Within DFT-HSE06, MoBa2N3 (P-1, No. 2) is found to have a theoretical direct band gap of 1.37 eV and a theoretical SOC-corrected band gap of 1.35 eV. Within DFT-HSE06, Ca5Sb2Te2 (Cmce) is found to have a theoretical direct band gap of 1.25 eV, a theoretical SOC-corrected band gap of 1.06 eV and a theoretical Eg^dir (with SOC) of 1.06 eV. calcium sulfite (Ama2, No. 40) was studied in DFT-HSE06, where its theoretical direct band gap equals 6.32 eV and its theoretical SOC-corrected band gap equals 6.32 eV. C11H21N3 (Cc, No. 9) was studied in DFT-HSE06, where its theoretical direct band gap equals 4.51 eV and its theoretical SOC-corrected band gap equals 4.51 eV. C22H32MnN12O10 (P-1) was studied in DFT-HSE06, where its theoretical direct band gap equals 3.20 eV. Within DFT-HSE06, PuLa2O6 (Immm, No. 71) is found to have a theoretical direct band gap of 1.89 eV. Within DFT-HSE06, NpHBr2 (P63/mmc, No. 194) is found to have a theoretical direct band gap of 3.27 eV. AgGa2Te3I (Cm) was studied in DFT-HSE06, where its theoretical direct band gap equals 1.33 eV, its theoretical SOC-corrected band gap equals 1.20 eV and its theoretical Eg^dir (with SOC) equals 1.20 eV. Within DFT-HSE06, Hg2TlRbF8 (P2/m, No. 10) is found to have a theoretical direct band gap of 4.12 eV, a theoretical SOC-corrected band gap of 3.49 eV and a theoretical Eg^dir (with SOC) of 4.02 eV. C7H15BrN2O (P21, No. 4) was studied in DFT-HSE06, where its theoretical direct band gap equals 6.23 eV, its theoretical SOC-corrected band gap equals 6.06 eV and its theoretical Eg^dir (with SOC) equals 6.10 eV. Within DFT-HSE06, NiKAsF6 (P3, No. 143) is found to have a theoretical direct band gap of 5.57 eV. Within DFT-HSE06, AcCu2NaF8 (I422, No. 97) is found to have a theoretical direct band gap of 5.58 eV and a theoretical SOC-corrected band gap of 5.48 eV. Within DFT-r2SCAN, OsLiNa4O6 (C2/m, No. 12) is found to have a theoretical direct band gap of 0.41 eV and a theoretical SOC-corrected band gap of 0.36 eV. ZnFeTiP3O12 (R3c, No. 161) was studied in DFT-HSE06, where its theoretical direct band gap equals 4.16 eV. SnKRbBr4 (I4mm, No. 107) was studied in DFT-HSE06, where its theoretical direct band gap equals 1.48 eV, its theoretical SOC-corrected band gap equals 1.29 eV and its theoretical Eg^dir (with SOC) equals 1.29 eV. Within DFT-HSE06, PtP2Br8 (C2/m, No. 12) is found to have a theoretical direct band gap of 2.40 eV, a theoretical SOC-corrected band gap of 2.25 eV and a theoretical Eg^dir (with SOC) of 2.27 eV. Within DFT-HSE06, AgSrBaSb (F-43m, No. 216) is found to have a theoretical direct band gap of 0.87 eV, a theoretical SOC-corrected band gap of 0.38 eV and a theoretical Eg^dir (with SOC) of 0.80 eV. TaTcS4 (Pm) was studied in DFT-HSE06, where its theoretical direct band gap equals 1.81 eV, its theoretical SOC-corrected band gap equals 0.93 eV and its theoretical Eg^dir (with SOC) equals 1.64 eV. K2Co(H2P2O7)2·2H2O (P-1) was studied in DFT-HSE06, where its theoretical direct band gap equals 5.14 eV. Within DFT-HSE06, Na5LiCl6 (C2/m) is found to have a theoretical direct band gap of 6.66 eV and a theoretical SOC-corrected band gap of 6.62 eV. Within DFT-HSE06, NpPO4F (P21/c, No. 14) is found to have a theoretical direct band gap of 3.69 eV. Within DFT-HSE06, WLiKF6 (C2/c, No. 15) is found to have a theoretical direct band gap of 2.22 eV. Fr2GeF6 (P-3m1) was studied in DFT-HSE06, where its theoretical direct band gap equals 8.20 eV, its theoretical SOC-corrected band gap equals 7.67 eV and its theoretical Eg^dir (with SOC) equals 7.67 eV. Within DFT-HSE06, AcLa2Na3Se6 (C2/m, No. 12) is found to have a theoretical direct band gap of 3.12 eV, a theoretical SOC-corrected band gap of 2.80 eV and a theoretical Eg^dir (with SOC) of 3.08 eV.